| crystal | case | functional | highest Hirshfeld spin population on one CH<sub>2</sub> group | NH<sub>2</sub> group Hirshfeld spin population |
|---|---|---|---|---|
| gaseous nBuNH2⁺ | doublet, cation of: butylamine | ωB97X-D3(BJ) | 0.16 | 0.69 |